DFT results

formula, case, theory, remark, result
amorphous InGaZnO4, "O atom (bonded to 1 In, 1 Ga and 1 Zn; 2.42 Å from the defect) at interstitial H (charge -1; as a hydroxyl; nearest metals Zn at 2.6 Å, Zn at 2.7 Å, In at 2.7 Å, In at 2.9 Å and Zn at 3.4 Å)", HSE06 on r2SCAN geometries, "such values missed their lab check; a learned potential made the glass; it may ionize in a larger cell; metals trap two of the electrons, and in HSE06 such forms are almost never as stable as charge +1; the sign means little, as η is near 1", ¹⁷O quadrupolar coupling constant C_Q 4.10 MHz
amorphous In-Ga-Zn oxide (In:Ga:Zn = 3:2:1), "O atom (bonded to 2 In and 1 Ga; 3.38 Å from the defect) at an O vacancy (charge 0; the missing O was bonded to 2 In and 1 Ga; nearest metals In at 1.7 Å, In at 1.8 Å, Ga at 2.4 Å, In at 3.0 Å and Ga at 3.4 Å)", DFT (r2SCAN), such values missed their lab check; a learned potential made the glass, ¹⁷O quadrupolar coupling constant C_Q 2.94 MHz; ηQ 0.87
amorphous In-Ga-Zn oxide (In:Ga:Zn = 1:3:6), "O atom (bonded to 1 Ga and 3 Zn; 3.53 Å from the defect) at an O vacancy holding two H (charge +2; as one H on metal and a hydroxyl; the missing O was bonded to 1 Ga and 3 Zn; nearest metals Ga at 1.7 Å, Zn at 2.0 Å, Zn at 2.1 Å, Zn at 2.4 Å and Ga at 3.3 Å)", HSE06 on r2SCAN geometries, such values missed their lab check; a learned potential made the glass; includes a lasting rearrangement of the glass, ¹⁷O quadrupolar coupling constant C_Q 2.11 MHz
amorphous In-Ga-Zn-O (In:Ga:Zn = 4:1:1), "O atom (bonded to 4 In; 3.47 Å from the defect) at interstitial H (charge +1; as a hydroxyl; nearest metals In at 2.6 Å, In at 2.6 Å, In at 2.7 Å, In at 3.2 Å and In at 3.5 Å)", LAK on r2SCAN geometries, such values missed their lab check; a learned potential made the glass; the structure isn't a minimum in HSE06, ¹⁷O quadrupolar coupling constant C_Q 2.68 MHz
amorphous In-Ga-Zn-O (In:Ga:Zn = 2:1:3), "O atom (bonded to 2 Ga and 1 Zn; to 1 In, 2 Ga and 1 Zn without the defect; 2.54 Å from the defect) at interstitial H (charge -1; as a hydroxyl; nearest metals Zn at 2.5 Å, Zn at 2.5 Å, Zn at 2.6 Å, In at 2.7 Å and In at 2.7 Å)", HSE06 on r2SCAN geometries, "such values missed their lab check; a learned potential made the glass; metals trap two of the electrons, and in HSE06 such forms are almost never as stable as charge +1; includes a lasting rearrangement of the glass", ¹⁷O quadrupolar coupling constant C_Q 4.33 MHz
amorphous In-Ga-Zn-O (In:Ga:Zn = 2:2:1), "O atom (bonded to 1 In, 1 Ga and 2 Zn; 2.73 Å from the defect) at interstitial H (charge +1; as a hydroxyl; nearest metals Ga at 2.4 Å, Ga at 2.4 Å, In at 2.9 Å, In at 3.1 Å and Ga at 3.1 Å)", DFT (r2SCAN), such values missed their lab check; a learned potential made the glass, ¹⁷O quadrupolar coupling constant C_Q 3.31 MHz; ηQ 0.53
amorphous In-Ga-Zn-O (In:Ga:Zn = 1:1:2), "O atom (bonded to 1 In, 1 Ga and 1 Zn; 3.30 Å from the defect) at interstitial H (charge +1; as a hydroxyl; nearest metals Zn at 2.3 Å, In at 2.5 Å, Zn at 2.6 Å, In at 2.7 Å and Zn at 3.2 Å)", DFT (r2SCAN), such values missed their lab check; a learned potential made the glass, ¹⁷O quadrupolar coupling constant C_Q 4.46 MHz; ηQ 0.63
amorphous In-Ga-Zn-O (In:Ga:Zn = 1:3:2), "O atom (bonded to 1 In, 1 Ga and 1 Zn; 2.84 Å from the defect) at an O vacancy holding one H (charge +1; as H on metal; the missing O was bonded to 2 Ga and 1 Zn; nearest metals Ga at 1.9 Å, Zn at 1.9 Å, Ga at 2.4 Å, Ga at 3.7 Å and Zn at 3.9 Å)", HSE06 on r2SCAN geometries, such values missed their lab check; a learned potential made the glass, ¹⁷O quadrupolar coupling constant C_Q 5.54 MHz
amorphous oxide of In and Zn in the atomic ratio 1:3, "O atom (bonded to 1 In and 3 Zn; 2.64 Å from the defect) at interstitial H (charge -1; as a hydroxyl; nearest metals Zn at 2.2 Å, Zn at 2.3 Å, In at 2.5 Å, In at 2.6 Å and In at 2.6 Å)", DFT (r2SCAN), "such values missed their lab check; a learned potential made the glass; it may ionize in a larger cell; metals trap two of the electrons, and in HSE06 such forms are almost never as stable as charge +1; includes a lasting rearrangement of the glass", ¹⁷O quadrupolar coupling constant C_Q -1.26 MHz; ηQ 0.70
amorphous In-Ga-Zn oxide (In:Ga:Zn = 10:1:1), "O atom (bonded to 2 In, 1 Ga and 1 Zn at 1.82 to 2.17 Å), defect-free, quenched sample 1", HSE06 on r2SCAN geometries, such values missed their lab check; a learned potential made the glass, ¹⁷O quadrupolar coupling constant C_Q -2.22 MHz
amorphous In-Ga-Zn-O (In:Ga:Zn = 3:1:2), "O atom (bonded to 2 In and 2 Zn; 3.33 Å from the defect) at an O vacancy holding one H (charge +1; as H on metal; the missing O was bonded to 3 In and 1 Zn; nearest metals Zn at 2.0 Å, In at 2.2 Å, In at 2.5 Å, In at 2.5 Å and In at 3.6 Å)", DFT (r2SCAN), such values missed their lab check; a learned potential made the glass, ¹⁷O quadrupolar coupling constant C_Q -2.49 MHz; ηQ 0.75
amorphous In-Ga-Zn-O (In:Ga:Zn = 2:1:1), "O atom (bonded to 1 In and 2 Zn; 3.44 Å from the defect) at an O vacancy holding one H (charge -1; as H on metal; the missing O was bonded to 1 Ga and 2 Zn; nearest metals Zn at 1.6 Å, Ga at 1.6 Å, Zn at 2.2 Å, Zn at 2.6 Å and In at 3.3 Å)", HSE06 on r2SCAN geometries, "such values missed their lab check; a learned potential made the glass; the structure isn't a minimum in HSE06; it may ionize in a larger cell; metals trap two of the electrons, and in HSE06 such forms are almost never as stable as charge +1", ¹⁷O quadrupolar coupling constant C_Q 4.85 MHz
amorphous oxide of In and Zn in the atomic ratio 5:1, "O atom (bonded to 3 In; to 4 In without the defect; 2.77 Å from the defect) at interstitial H (charge -1; as a hydroxyl; nearest metals In at 2.4 Å, In at 2.6 Å, In at 2.6 Å, In at 2.9 Å and In at 3.0 Å)", LAK on r2SCAN geometries, "such values missed their lab check; a learned potential made the glass; it may ionize in a larger cell; metals trap two of the electrons, and in HSE06 such forms are almost never as stable as charge +1; includes a lasting rearrangement of the glass; the sign means little, as η is near 1", ¹⁷O quadrupolar coupling constant C_Q 3.92 MHz
amorphous oxide of In and Zn in the atomic ratio 1:2, "O atom (bonded to 3 In and 1 Zn; 2.43 Å from the defect) at an O vacancy holding two H (charge +2; as one H on metal and a hydroxyl; the missing O was bonded to 2 In and 2 Zn; nearest metals Zn at 2.0 Å, In at 2.1 Å, In at 2.6 Å, Zn at 3.0 Å and Zn at 3.0 Å)", HSE06 on r2SCAN geometries, such values missed their lab check; a learned potential made the glass, ¹⁷O quadrupolar coupling constant C_Q 2.96 MHz
amorphous In-Ga-Zn oxide (In:Ga:Zn = 3:1:1), "O atom (bonded to 4 In; 3.52 Å from the defect) at interstitial H (charge -1; as a hydroxyl; nearest metals In at 2.7 Å, In at 2.7 Å, In at 3.0 Å, In at 3.3 Å and In at 3.5 Å)", LAK on r2SCAN geometries, "such values missed their lab check; a learned potential made the glass; it may ionize in a larger cell; metals trap two of the electrons, and in HSE06 such forms are almost never as stable as charge +1", ¹⁷O quadrupolar coupling constant C_Q 2.11 MHz
amorphous In-Ga-Zn-O (In:Ga:Zn = 1:2:1), "O atom (bonded to 2 In and 2 Zn; 3.83 Å from the defect) at an O vacancy (charge +2; the missing O was bonded to 1 In and 2 Ga; nearest metals Ga at 2.1 Å, In at 2.4 Å, Ga at 2.5 Å, Ga at 3.2 Å and Ga at 3.4 Å)", LAK on r2SCAN geometries, such values missed their lab check; a learned potential made the glass, ¹⁷O quadrupolar coupling constant C_Q -2.16 MHz
amorphous In-Ga-Zn-O (In:Ga:Zn = 4:2:3), "O atom (bonded to 2 In, 2 Ga and 1 Zn; 3.41 Å from the defect) at interstitial H (charge +1; as a hydroxyl; nearest metals Ga at 2.5 Å, In at 2.5 Å, In at 2.6 Å, Ga at 2.7 Å and In at 2.8 Å)", DFT (r2SCAN), such values missed their lab check; a learned potential made the glass, ¹⁷O quadrupolar coupling constant C_Q -2.70 MHz; ηQ 0.42
amorphous oxide of Ga and Zn in the atomic ratio 5:1, "O atom (bonded to 2 Ga and 2 Zn; 3.25 Å from the defect) at interstitial H (charge +1; as a hydroxyl; nearest metals Ga at 2.5 Å, Zn at 2.6 Å, Ga at 2.8 Å, Ga at 3.4 Å and Zn at 3.5 Å)", LAK on r2SCAN geometries, such values missed their lab check; a learned potential made the glass; includes a lasting rearrangement of the glass, ¹⁷O quadrupolar coupling constant C_Q 2.13 MHz
amorphous In-Ga-Zn-O (In:Ga:Zn = 2:1:2), "O atom (bonded to 2 In and 1 Ga; 2.79 Å from the defect) at an O vacancy (charge +2; the missing O was bonded to 1 In and 3 Zn; nearest metals Zn at 1.8 Å, Zn at 2.7 Å, In at 3.1 Å, Zn at 3.5 Å and Ga at 3.6 Å)", DFT (r2SCAN), such values missed their lab check; a learned potential made the glass; includes a lasting rearrangement of the glass, ¹⁷O quadrupolar coupling constant C_Q 4.77 MHz; ηQ 0.38
amorphous In-Ga oxide (In:Ga = 2:1), "O atom (bonded to 4 In and 1 Ga; 3.07 Å from the defect) at an O vacancy (charge 0; the missing O was bonded to 4 In; nearest metals In at 1.9 Å, In at 2.1 Å, In at 2.2 Å, In at 2.6 Å and In at 3.6 Å)", HSE06 on r2SCAN geometries, such values missed their lab check; a learned potential made the glass; it may ionize in a larger cell, ¹⁷O quadrupolar coupling constant C_Q 0.82 MHz
amorphous In-Zn oxide (In:Zn = 1:1), "O atom (bonded to 3 In and 1 Zn; 2.59 Å from the defect) at an O vacancy holding two H (charge 0; as two H on metals; the missing O was bonded to 4 In; nearest metals In at 2.1 Å, In at 2.2 Å, In at 2.2 Å, In at 2.3 Å and Zn at 3.5 Å)", LAK on r2SCAN geometries, "such values missed their lab check; a learned potential made the glass; the sign means little, as η is near 1", ¹⁷O quadrupolar coupling constant C_Q -2.82 MHz
amorphous oxide of Ga and Zn in the atomic ratio 1:1, "O atom (bonded to 2 Ga and 1 Zn at 1.83 to 1.99 Å), pristine, quenched model 2", DFT (r2SCAN), such values missed their lab check; a learned potential made the glass, ¹⁷O quadrupolar coupling constant C_Q -4.69 MHz; ηQ 0.76
amorphous In-Ga-Zn oxide (In:Ga:Zn = 5:1:6), "O atom (bonded to 1 In and 3 Zn; 3.33 Å from the defect) at an O vacancy holding one H (charge -1; as H on metal; the missing O was bonded to 1 In and 3 Zn; nearest metals Zn at 1.6 Å, Zn at 1.8 Å, In at 2.0 Å, Zn at 2.2 Å and Zn at 3.1 Å)", DFT (r2SCAN), "such values missed their lab check; a learned potential made the glass; it may ionize in a larger cell; metals trap two of the electrons, and in HSE06 such forms are almost never as stable as charge +1", ¹⁷O quadrupolar coupling constant C_Q -2.89 MHz; ηQ 0.41
amorphous In-Ga-Zn-O (In:Ga:Zn = 1:4:1), "O atom (bonded to 2 In and 1 Ga; 3.96 Å from the defect) at an O vacancy (charge 0; the missing O was bonded to 1 In and 2 Ga; nearest metals Ga at 1.3 Å, Ga at 1.6 Å, In at 2.2 Å, In at 3.4 Å and Ga at 3.4 Å)", HSE06 on r2SCAN geometries, such values missed their lab check; a learned potential made the glass, ¹⁷O quadrupolar coupling constant C_Q 4.86 MHz
amorphous oxide of In and Ga in the atomic ratio 1:1, "O atom (bonded to 3 In and 1 Ga; 2.67 Å from the defect) at an O vacancy (charge 0; the missing O was bonded to 1 In and 3 Ga; nearest metals In at 1.5 Å, Ga at 1.6 Å, Ga at 2.7 Å, Ga at 2.7 Å and Ga at 3.1 Å)", HSE06 on r2SCAN geometries, such values missed their lab check; a learned potential made the glass; includes a lasting rearrangement of the glass, ¹⁷O quadrupolar coupling constant C_Q -1.72 MHz
amorphous Ga-Zn oxide (Ga:Zn = 1:2), "O atom (bonded to 1 Ga and 3 Zn at 1.84 to 2.30 Å), defect-free, quenched sample 2", HSE06 on r2SCAN geometries, such values missed their lab check; a learned potential made the glass, ¹⁷O quadrupolar coupling constant C_Q -2.74 MHz
amorphous In-Ga-Zn-O (In:Ga:Zn = 5:1:3), "O atom (bonded to 1 In, 1 Ga and 1 Zn at 1.85 to 2.10 Å), pristine, quenched model 4", DFT (r2SCAN), such values missed their lab check; a learned potential made the glass, ¹⁷O quadrupolar coupling constant C_Q 4.65 MHz; ηQ 0.74